According to r²SCAN, Y substituting for Ge in zinc blende Ge0.5Si0.5 has a N_unpaired (q = +1) of 0.0, a N_unpaired (q = 0) of 1, a N_unpaired (q = -1) of 0.0 and a m_loc(Y), q = 0, PAW-sphere projection of 0.08 μB.
According to r²SCAN, Zr on C's site in 4H-SiC (space group P63mc) (on the 2a site with 4 Si neighbours at a mean 1.89 Å) (remark: the spin is unsure) has a N_unpaired (q = +4) of 0.0, a N_unpaired (q = +3) of 1, a N_unpaired (q = +2) of 0.0, a N_unpaired (q = +1) of 1, a N_unpaired (q = 0) of 0.0 and a N_unpaired (q = -1) of 1.